Within r2SCAN, a Si dangling bond (backed by three Si, a centre of the Pb family) near the interface of SiO2 on Si(001) (0.9 Å into the Si from interface 1, total charge +1, reaction: Si-H + H on an anion → bare Si + H2) (remark: one path at one site in one model; the H2 is bound to the site; may include a change elsewhere in the stack; the reactants have a lower arrangement; only H's modes are counted; the same calculation in HSE06 missed its lab check) is found to have a zero-point energy contribution to the forward reaction barrier for hydrogen (¹H) of -0.170 eV, a ZPE(TS) − ZPE(initial state), D isotope of -0.120 eV, a zero-point energy correction to the reverse barrier for hydrogen of -0.017 eV, a zero-point contribution to the barrier of the back reaction with deuterium of -0.012 eV, a zero-point energy contribution to ΔE of reaction, with hydrogen of -0.153 eV and a ZPE(final state) − ZPE(initial state), D isotope of -0.108 eV.

Within r2SCAN, an O vacancy near the interface of amorphous HfO2 on amorphous In3GaZn2O8 (1.2 Å into the amorphous In3GaZn2O8 from interface 1, total charge 0, reaction: the O vacancy + H2 → 2 H on its cations) (remark: one path at one site in one model; only H's modes are counted; not checked against measurements) is found to have a zero-point energy contribution to the forward reaction barrier for hydrogen (¹H) of -0.040 eV, a ZPE(TS) − ZPE(initial state), D isotope of -0.028 eV, a zero-point energy correction to the reverse barrier for hydrogen of 0.004 eV, a zero-point contribution to the barrier of the back reaction with deuterium of 0.003 eV, a zero-point energy contribution to ΔE of reaction, with hydrogen of -0.044 eV and a ZPE(final state) − ZPE(initial state), D isotope of -0.031 eV.

a regular Si-O bond near the interface of HfO2/SiO2 on Si0.75Ge0.25(001) strained to Si (0.5 Å into the amorphous SiO2 from interface 1, the upper (001) face of Si0.75Ge0.25 against SiO2, total charge 0, reaction: Si-O + H2 → Si-H + H-O) was studied in r2SCAN (remark: one path at one site in one model; may include a change elsewhere in the stack; the reactants have a lower arrangement; only H's modes are counted; not checked against measurements), where its zero-point energy contribution to the forward reaction barrier for hydrogen (¹H) equals 0.031 eV, its ZPE(TS) − ZPE(initial state), D isotope equals 0.022 eV, its zero-point energy correction to the reverse barrier for hydrogen equals -0.144 eV, its zero-point contribution to the barrier of the back reaction with deuterium equals -0.102 eV, its zero-point energy contribution to ΔE of reaction, with hydrogen equals 0.175 eV and its ZPE(final state) − ZPE(initial state), D isotope equals 0.124 eV.

Within r2SCAN, regular O atom near the a-Al2O3/a-In3GaZn2O8 interface (3.2 Å into the amorphous Al2O3 from interface 2, total charge +1, reaction: O-H → H on another O, sought towards the channel's middle) (remark: one path at one site in one model; the bonds that change differ from those named; the products have a lower arrangement; only H's modes are counted, with one too many at the saddle; not checked against measurements) is found to have a zero-point energy contribution to the forward reaction barrier for hydrogen (¹H) of 0.034 eV, a ZPE(TS) − ZPE(initial state), D isotope of 0.024 eV, a zero-point energy correction to the reverse barrier for hydrogen of 0.005 eV, a zero-point contribution to the barrier of the back reaction with deuterium of 0.004 eV, a zero-point energy contribution to ΔE of reaction, with hydrogen of 0.028 eV and a ZPE(final state) − ZPE(initial state), D isotope of 0.020 eV.

an O vacancy near the interface of SiO2 on GaN(1-100) (0.7 Å into the amorphous SiO2 from interface 1, total charge +1, reaction: H in the O vacancy → the vacancy + H on a nearby anion) was studied in r2SCAN (remark: one path at one site in one model; only H's modes are counted; not checked against measurements), where its zero-point energy contribution to the forward reaction barrier for hydrogen (¹H) equals -0.098 eV, its ZPE(TS) − ZPE(initial state), D isotope equals -0.070 eV, its zero-point energy correction to the reverse barrier for hydrogen equals -0.155 eV, its zero-point contribution to the barrier of the back reaction with deuterium equals -0.109 eV, its zero-point energy contribution to ΔE of reaction, with hydrogen equals 0.056 eV and its ZPE(final state) − ZPE(initial state), D isotope equals 0.040 eV.

Within r2SCAN, a Si dangling bond back-bonded to three Si atoms near the HfO2/Si(001) interface (0.6 Å into the Si from interface 1, the upper (001) face of Si against HfO2, total charge 0, reaction: Si-H → bare Si + H in a nearby bond) (remark: one path at one site in one model; the products have a lower arrangement; only H's modes are counted; the same calculation in HSE06 missed its lab check) is found to have a zero-point energy contribution to the forward reaction barrier for hydrogen (¹H) of -0.073 eV, a ZPE(TS) − ZPE(initial state), D isotope of -0.052 eV, a zero-point energy correction to the reverse barrier for hydrogen of -0.051 eV, a zero-point contribution to the barrier of the back reaction with deuterium of -0.036 eV, a zero-point energy contribution to ΔE of reaction, with hydrogen of -0.022 eV and a ZPE(final state) − ZPE(initial state), D isotope of -0.016 eV.

Within r2SCAN, regular network Hf-O bond near the interface of a-InGaZnO4 with an a-HfO2 overlayer (2.3 Å into the amorphous HfO2 from interface 1, total charge 0, reaction: Hf-O + H2 → Hf-H + H-O) (remark: one path at one site in one model; only H's modes are counted; not checked against measurements) is found to have a zero-point energy contribution to the forward reaction barrier for hydrogen (¹H) of -0.086 eV, a ZPE(TS) − ZPE(initial state), D isotope of -0.061 eV, a zero-point energy correction to the reverse barrier for hydrogen of -0.126 eV, a zero-point contribution to the barrier of the back reaction with deuterium of -0.089 eV, a zero-point energy contribution to ΔE of reaction, with hydrogen of 0.040 eV and a ZPE(final state) − ZPE(initial state), D isotope of 0.028 eV.

Within r2SCAN, a regular As-As bond near the interface of Al2O3 on As-terminated GaAs(001) (1.0 Å into the GaAs from interface 1, the upper As-terminated (001) face of GaAs against Al2O3, total charge 0, reaction: As-As + H2O → As-OH + H-As) (remark: one path at one site in one model; an end point may not be fully relaxed; more than one step, with one saddle converged; only H's modes are counted, with one too many at the saddle; not checked against measurements) is found to have a zero-point energy contribution to the forward reaction barrier for hydrogen (¹H) of -0.096 eV, a ZPE(TS) − ZPE(initial state), D isotope of -0.068 eV, a zero-point energy correction to the reverse barrier for hydrogen of -0.002 eV, a zero-point contribution to the barrier of the back reaction with deuterium of -0.001 eV, a zero-point energy contribution to ΔE of reaction, with hydrogen of -0.094 eV and a ZPE(final state) − ZPE(initial state), D isotope of -0.066 eV.

an N vacancy near the interface of Si3N4 deposited on the polar faces of GaN (6.0 Å into the GaN from interface 2, the N face, (000-1), of GaN against Si3N4, total charge +2, reaction: H in the N vacancy → the vacancy + H on a nearby anion) was studied in r2SCAN (remark: one path at one site in one model; the products have a lower arrangement; only H's modes are counted; not checked against measurements), where its zero-point energy contribution to the forward reaction barrier for hydrogen (¹H) equals 0.003 eV, its ZPE(TS) − ZPE(initial state), D isotope equals 0.002 eV, its zero-point energy correction to the reverse barrier for hydrogen equals -0.151 eV, its zero-point contribution to the barrier of the back reaction with deuterium equals -0.107 eV, its zero-point energy contribution to ΔE of reaction, with hydrogen equals 0.154 eV and its ZPE(final state) − ZPE(initial state), D isotope equals 0.109 eV.

Within r2SCAN, O-vacancy defect near the interface of an amorphous HfO2 film on amorphous InGaZn4O7 (1.0 Å into the amorphous HfO2 from interface 1, total charge 0, reaction: the O vacancy + H2 → 2 H on its cations) (remark: one path at one site in one model; only H's modes are counted; not checked against measurements) is found to have a zero-point energy contribution to the forward reaction barrier for hydrogen (¹H) of -0.010 eV, a ZPE(TS) − ZPE(initial state), D isotope of -0.007 eV, a zero-point energy correction to the reverse barrier for hydrogen of -0.015 eV, a zero-point contribution to the barrier of the back reaction with deuterium of -0.010 eV, a zero-point energy contribution to ΔE of reaction, with hydrogen of 0.005 eV and a ZPE(final state) − ZPE(initial state), D isotope of 0.004 eV.

O-vacancy defect near the interface of an amorphous SiO2 film on amorphous InGaZnO4 (0.1 Å into the amorphous SiO2 from interface 2, total charge +1, reaction: H in the O vacancy → the vacancy + H on a nearby anion) was studied in r2SCAN (remark: one path at one site in one model; only H's modes are counted; not checked against measurements), where its zero-point energy contribution to the forward reaction barrier for hydrogen (¹H) equals -0.086 eV, its ZPE(TS) − ZPE(initial state), D isotope equals -0.061 eV, its zero-point energy correction to the reverse barrier for hydrogen equals -0.165 eV, its zero-point contribution to the barrier of the back reaction with deuterium equals -0.117 eV, its zero-point energy contribution to ΔE of reaction, with hydrogen equals 0.080 eV and its ZPE(final state) − ZPE(initial state), D isotope equals 0.056 eV.

Within r2SCAN, a near-interface Si dangling bond with two Si and one O back-bonds at SiO2 on Si-strained Si0.75Ge0.25(001) (0.7 Å into the Si0.75Ge0.25 from interface 2, total charge -1, reaction: Si-H → H in one of that atom's back bonds) (remark: one path at one site in one model; a carrier stays in the bands, so the reacting atoms have another charge; only H's modes are counted, with one too many at the saddle; the same calculation in HSE06 missed its lab check) is found to have a zero-point energy contribution to the forward reaction barrier for hydrogen (¹H) of -0.046 eV, a ZPE(TS) − ZPE(initial state), D isotope of -0.033 eV, a zero-point energy correction to the reverse barrier for hydrogen of -0.010 eV, a zero-point contribution to the barrier of the back reaction with deuterium of -0.007 eV, a zero-point energy contribution to ΔE of reaction, with hydrogen of -0.036 eV and a ZPE(final state) − ZPE(initial state), D isotope of -0.026 eV.

Within r2SCAN, three-coordinated Si defect (2 × N, 1 × O neighbors) near the interface of Si(001) with Si2N2O (3.5 Å into the amorphous Si2N2O from interface 1, total charge 0, reaction: Si• + HF → Si-F + H) (remark: one path at one site in one model; the released atom ends up bonded, not free; an end point may not be fully relaxed; only H's modes are counted; not checked against measurements) is found to have a zero-point energy contribution to the forward reaction barrier for hydrogen (¹H) of -0.169 eV, a ZPE(TS) − ZPE(initial state), D isotope of -0.119 eV, a zero-point energy correction to the reverse barrier for hydrogen of -0.027 eV, a zero-point contribution to the barrier of the back reaction with deuterium of -0.019 eV, a zero-point energy contribution to ΔE of reaction, with hydrogen of -0.142 eV and a ZPE(final state) − ZPE(initial state), D isotope of -0.101 eV.

an O vacancy in the near-interface region of SiO2 on strained Si0.5Ge0.5(001) (matched to Si) (0.9 Å into the Si0.5Ge0.5 from interface 1, total charge 0, reaction: Si-Si + H2 → Si-H + H-Si) was studied in r2SCAN (remark: one path at one site in one model; the reactants have a lower arrangement; only H's modes are counted; not checked against measurements), where its zero-point energy contribution to the forward reaction barrier for hydrogen (¹H) equals -0.018 eV, its ZPE(TS) − ZPE(initial state), D isotope equals -0.013 eV, its zero-point energy correction to the reverse barrier for hydrogen equals -0.080 eV, its zero-point contribution to the barrier of the back reaction with deuterium equals -0.056 eV, its zero-point energy contribution to ΔE of reaction, with hydrogen equals 0.061 eV and its ZPE(final state) − ZPE(initial state), D isotope equals 0.043 eV.

Within r2SCAN, a regular Hf-O bond near the interface of HfO2/nitrided SiO2 on Si(001) (1.1 Å into the amorphous SiO2 from interface 2, the first interface of SiO2 with HfO2, total charge 0, reaction: Hf-O + H2 → Hf-H + H-O) (remark: one path at one site in one model; the bonds that change differ from those named; an end point may not be fully relaxed; only H's modes are counted, with one too many at the saddle; not checked against measurements) is found to have a zero-point energy contribution to the forward reaction barrier for hydrogen (¹H) of 0.164 eV, a ZPE(TS) − ZPE(initial state), D isotope of 0.116 eV, a zero-point energy correction to the reverse barrier for hydrogen of -0.046 eV, a zero-point contribution to the barrier of the back reaction with deuterium of -0.033 eV, a zero-point energy contribution to ΔE of reaction, with hydrogen of 0.210 eV and a ZPE(final state) − ZPE(initial state), D isotope of 0.148 eV.

an N vacancy near the interface of Si3N4 deposited on the polar faces of Al0.25Ga0.75N (1.2 Å into the amorphous Si3N4 from interface 1, the metal face, (0001), of Al0.25Ga0.75N against Si3N4, total charge +2, reaction: H in the N vacancy → the vacancy + H on a nearby anion) was studied in r2SCAN (remark: one path at one site in one model; a higher saddle may be missing; more than one step, with one saddle converged; the products have a lower arrangement; only H's modes are counted, with one too many at the saddle; not checked against measurements), where its zero-point energy contribution to the forward reaction barrier for hydrogen (¹H) equals 0.069 eV, its ZPE(TS) − ZPE(initial state), D isotope equals 0.049 eV, its zero-point energy correction to the reverse barrier for hydrogen equals -0.026 eV, its zero-point contribution to the barrier of the back reaction with deuterium equals -0.019 eV, its zero-point energy contribution to ΔE of reaction, with hydrogen equals 0.095 eV and its ZPE(final state) − ZPE(initial state), D isotope equals 0.067 eV.